Compound, Symmetry, Case, Theory, Remark, Result
AgBi(SO4)2, R-3, hole carriers, r2SCAN + spin-orbit coupling, -, "Seebeck coefficient (1e+18 cm⁻³ doping, 600 K) 796 μV K⁻¹; Seebeck coefficient (1e+19 cm⁻³ doping, 600 K) 597 μV K⁻¹; Seebeck coefficient (1e+20 cm⁻³ doping, 600 K) 399 μV K⁻¹; Seebeck coefficient (1e+21 cm⁻³ doping, 600 K) 200 μV K⁻¹"
K2ZnCr4O14·2H2O, P-1, electrons, r2SCAN + spin-orbit coupling, "The electrons are so heavy that they may hop rather than move in bands, which the calculation assumes", "Seebeck coefficient (1e+18 cm⁻³ doping, 600 K) -778 μV K⁻¹; Seebeck coefficient (1e+19 cm⁻³ doping, 600 K) -580 μV K⁻¹; Seebeck coefficient (1e+20 cm⁻³ doping, 600 K) -381 μV K⁻¹; Seebeck coefficient (1e+21 cm⁻³ doping, 600 K) -185 μV K⁻¹"
Cd3ZnTe4, I-42m, electrons, r2SCAN + spin-orbit coupling, -, "Seebeck coefficient (1e+18 cm⁻³ doping, 600 K) -290 μV K⁻¹; Seebeck coefficient (1e+19 cm⁻³ doping, 600 K) -122 μV K⁻¹"
Sr3Al4O9, P-1, hole carriers, r2SCAN + spin-orbit coupling, "The holes are so heavy that they may hop rather than move in bands, which the calculation assumes", "Seebeck coefficient (1e+18 cm⁻³ doping, 600 K) 811 μV K⁻¹; Seebeck coefficient (1e+19 cm⁻³ doping, 600 K) 612 μV K⁻¹; Seebeck coefficient (1e+20 cm⁻³ doping, 600 K) 414 μV K⁻¹; Seebeck coefficient (1e+21 cm⁻³ doping, 600 K) 216 μV K⁻¹"
HfZr2Se6, P-3m1, n-type carriers, HSE06 + spin-orbit coupling, -, "Seebeck coefficient (1e+18 cm⁻³ doping, 600 K) -659 μV K⁻¹; Seebeck coefficient (1e+19 cm⁻³ doping, 600 K) -464 μV K⁻¹; Seebeck coefficient (1e+20 cm⁻³ doping, 600 K) -270 μV K⁻¹; Seebeck coefficient (1e+21 cm⁻³ doping, 600 K) -107 μV K⁻¹"
NaCl-type YAs, -, hole carriers, r2SCAN + spin-orbit coupling, "The undoped crystal's own electrons and holes change the coefficient by 10 μV/K or more up to 10²⁰ per cm³ at 300 K, up to 10²⁰ at 600 K and up to 10²¹ at 900 K, and the second set's often at heavier doping and lower temperature too. Those values, of which some even have their sign reversed, hang on the overlap, and on giving electrons and holes the same relaxation time. r2SCAN can close a real gap. HSE06 gives these bands no gap", "Seebeck coefficient (1e+18 cm⁻³ doping, 600 K) -18 μV K⁻¹; Seebeck coefficient (1e+19 cm⁻³ doping, 600 K) -17 μV K⁻¹; Seebeck coefficient (1e+20 cm⁻³ doping, 600 K) -14 μV K⁻¹; Seebeck coefficient (1e+21 cm⁻³ doping, 600 K) 32 μV K⁻¹"
MgHg2S3, Cmc21, n-type carriers, HSE06 + spin-orbit coupling, -, "Seebeck coefficient (1e+18 cm⁻³ doping, 600 K) -362 μV K⁻¹; Seebeck coefficient (1e+19 cm⁻³ doping, 600 K) -178 μV K⁻¹; Seebeck coefficient (1e+20 cm⁻³ doping, 600 K) -56 μV K⁻¹"
Cs2Ni3S4, P63/mmc, hole carriers, r2SCAN + spin-orbit coupling, "The undoped crystal's own electrons and holes change the coefficient by 10 μV/K or more up to 10¹⁹ per cm³ at 900 K, and the second set's often at heavier doping and lower temperature too. Those values, of which some even have their sign reversed, hang on the gap, and on giving electrons and holes the same relaxation time. r2SCAN usually makes a gap too narrow. HSE06 gives these bands a gap of 2.37 eV", "Seebeck coefficient (1e+18 cm⁻³ doping, 600 K) 748 μV K⁻¹; Seebeck coefficient (1e+19 cm⁻³ doping, 600 K) 553 μV K⁻¹; Seebeck coefficient (1e+20 cm⁻³ doping, 600 K) 355 μV K⁻¹; Seebeck coefficient (1e+21 cm⁻³ doping, 600 K) 158 μV K⁻¹"
Cu2MgTiSe4, I-42m, holes, HSE06 + spin-orbit coupling, -, "Seebeck coefficient (1e+18 cm⁻³ doping, 600 K) 767 μV K⁻¹; Seebeck coefficient (1e+19 cm⁻³ doping, 600 K) 569 μV K⁻¹; Seebeck coefficient (1e+20 cm⁻³ doping, 600 K) 372 μV K⁻¹; Seebeck coefficient (1e+21 cm⁻³ doping, 600 K) 184 μV K⁻¹"
Mg2Ti3O8, P63mc, hole carriers, HSE06 + spin-orbit coupling, -, "Seebeck coefficient (1e+18 cm⁻³ doping, 600 K) 866 μV K⁻¹; Seebeck coefficient (1e+19 cm⁻³ doping, 600 K) 668 μV K⁻¹; Seebeck coefficient (1e+20 cm⁻³ doping, 600 K) 470 μV K⁻¹; Seebeck coefficient (1e+21 cm⁻³ doping, 600 K) 271 μV K⁻¹"
Sr6YSc(BO3)6, R-3, n-type carriers, r2SCAN + spin-orbit coupling, "The electrons are so heavy that they may hop rather than move in bands, which the calculation assumes", "Seebeck coefficient (1e+18 cm⁻³ doping, 600 K) -777 μV K⁻¹; Seebeck coefficient (1e+19 cm⁻³ doping, 600 K) -578 μV K⁻¹; Seebeck coefficient (1e+20 cm⁻³ doping, 600 K) -380 μV K⁻¹; Seebeck coefficient (1e+21 cm⁻³ doping, 600 K) -182 μV K⁻¹"
CaAl2Se4, Cccm, n-type carriers, r2SCAN + spin-orbit coupling, -, "Seebeck coefficient (1e+18 cm⁻³ doping, 600 K) -657 μV K⁻¹; Seebeck coefficient (1e+19 cm⁻³ doping, 600 K) -460 μV K⁻¹; Seebeck coefficient (1e+20 cm⁻³ doping, 600 K) -273 μV K⁻¹; Seebeck coefficient (1e+21 cm⁻³ doping, 600 K) -115 μV K⁻¹"